- film of orthorhombic CrB(021) on α-Co₂Si(001): r²SCAN+rVV10 work of separation 5.82 J/m², shortest distance across 1.86 Å, contact potential 0.59 eV
- Si(001)/SiO₂ interface with roughness and interstitial Na, 1.69×10¹⁴/cm²: HSE06 (remark: includes band bending; an idealized interface; this method failed its lab check) potential step from the dopant (rise of SiO2's bands against Si's) -1.40 eV
- Pb(111) in contact with PbWO₄(101): r²SCAN+rVV10 (remark: this method failed a lab check: a work of adhesion's change between two substrates) work of separation 0.35 J/m², work of adhesion (at most twice the metal's surface energy) 0.35 J/m², contact angle 105 degrees
- film of rhombohedral Bi₃Se₄(0001) on rutile-type IrO₂(110): r²SCAN+rVV10 work of separation 1.66 J/m², shortest distance across 2.13 Å, contact potential -1.17 eV
- crystalline Zr₃TiC₄ gate on a-Al₂O₃, with 2 interfacial O atoms per nm²: r²SCAN with HSE06 band edges (remark: a learned potential made the glass; doubtful) hole barrier 4.808 eV
- Pt₃Sn/Ge(110) Schottky contact: r²SCAN with HSE06 band edges (remark: this method failed its lab check) electron barrier 0.58 eV, hole barrier 0.07 eV
- P4/mbm Hf3Ge2(100) on Fm-3m RbBr(110): r²SCAN+rVV10 with HSE06 band edges (remark: this method failed a lab check: a barrier's change between two metals on one substrate) electron barrier 0.62 eV, hole barrier 4.74 eV
- CaTiO₃–Ba₀.₅Pb₀.₅TiO₃ heterointerface grown on SrTiO₃(001): a dielectric-dependent hybrid with spin–orbit coupling hole barrier from the first layer into the second -0.983 eV, calculated first layer's gap 3.834 eV, calculated second layer's gap 2.465 eV